Simulation summary

B2 SiRu, neutral Si vacancy (VSi), cell size N_atoms = 32 by DFT-PBEsol -> DOS within ~0.4 eV of E_F 0.277 states/eV per atom
NiLiP2O7 in C2 by DFT-PBEsol -> DOS within ~0.4 eV of E_F 0.250 states/eV per atom, degree of spin polarisation around E_F 45.03 %, max. atomic spin moment m_s 0.823 μ_B
Ge5C7 in Cm by DFT (r2SCAN) -> DOS within ~0.4 eV of E_F 0.162 states/eV per atom
NbSSe in Pm by DFT (LDA) (remark: doubtful) -> DOS within ~0.4 eV of E_F 0.654 states/eV per atom
rutile VO2 in P42/mnm by DFT-PBE -> DOS within ~0.4 eV of E_F 0.503 states/eV per atom, degree of spin polarisation around E_F 85.88 %, max. atomic spin moment m_s 1.011 μ_B
MoSeTe in P21/m by PBE+D3(BJ) -> DOS within ~0.4 eV of E_F 0.352 states/eV per atom
NbSi3C4 in P3m1 by DFT-PBEsol -> DOS within ~0.4 eV of E_F 0.255 states/eV per atom
Al in Fm-3m by DFT-PBE -> DOS within ~0.4 eV of E_F 0.415 states/eV per atom